Q: What does r²SCAN give for a C15b Laves phase MgCu4Sn(110) slab?
A: The surface energy is 1.39 J/m².

Task: estimate the r²SCAN+rVV10 result for AgRuO(PO4) (Pnma).
Answer: volume 11.9 Å³ per atom